Computed values

the gas-phase dissociation SiHFCl2 → SiHFCl + Cl was studied in PBE0-D3(BJ)//ωB97X-D3(BJ) (remark: not checked against measurements), where its bond dissociation energy at 0 K equals 4.76 eV.

the gas-phase dissociation W(NtBu)2(NMe2)2 → W(NtBu)(NMe2)2 + NtBu was studied in B2GP-PLYP-D3(BJ)//ωB97X-D3(BJ) (remark: not checked against measurements), where its bond dissociation energy at 0 K equals 5.71 eV.

Within r2SCAN-D4//ωB97X-D3(BJ), the gas-phase dissociation InMe2(vinyl) → InMe(vinyl) + CH3 (remark: not checked against measurements) is found to have a bond dissociation energy at 0 K of 2.43 eV.

the gas-phase dissociation Si(NMe2)(OEt) → Si(OEt) + NMe2 was studied in r2SCAN-D4//ωB97X-D3(BJ) (remark: not checked against measurements), where its bond dissociation energy at 0 K equals 3.72 eV.

Within ωB97M-V//ωB97X-D3(BJ), the gas-phase dissociation ZnEt2(NHMe2) → ZnEt(NHMe2) + C2H5 (remark: not checked against measurements) is found to have a bond dissociation energy at 0 K of 2.93 eV.

the gas-phase dissociation TiCl(OMe)2 → TiCl(OMe) + OCH3 was studied in PBE0-D3(BJ)//ωB97X-D3(BJ) (remark: not checked against measurements), where its bond dissociation energy at 0 K equals 4.43 eV.

the dissociation of gaseous Sc(NH2) into Sc and NH2 was studied in CCSD(T)//ωB97X-D3(BJ) (remark: not checked against measurements; spin-contaminated), where its bond dissociation energy at 0 K equals 3.79 eV.

Within ωB97M-V//ωB97X-D3(BJ), the removal of NO from gaseous Co(CO)2(NO)(N2) to leave Co(CO)2(N2) (remark: not checked against measurements; spin-contaminated) is found to have a bond dissociation energy at 0 K of 1.64 eV.

Within ωB97M-V//ωB97X-D3(BJ), gas-phase CH3 fragmenting into CH2 and atomic hydrogen (remark: not checked against measurements) is found to have a bond dissociation energy at 0 K of 4.71 eV.

Within r2SCAN-D4//ωB97X-D3(BJ), gas-phase CuCl(OH) fragmenting into Cu(OH) and atomic chlorine (remark: not checked against measurements; the double hybrid and the other functionals disagree) is found to have a bond dissociation energy at 0 K of 3.65 eV.

the gas-phase dissociation Ru(acac)2 → Ru(acac) + acac (acac: acetylacetonato) was studied in r2SCAN-D4//ωB97X-D3(BJ) (remark: not checked against measurements; a ground state's spin is unsure), where its bond dissociation energy at 0 K equals 4.75 eV.

Within B2GP-PLYP-D3(BJ)//ωB97X-D3(BJ), gas-phase Al(O)H fragmenting into AlH and atomic oxygen (remark: not checked against measurements) is found to have a bond dissociation energy at 0 K of 5.27 eV.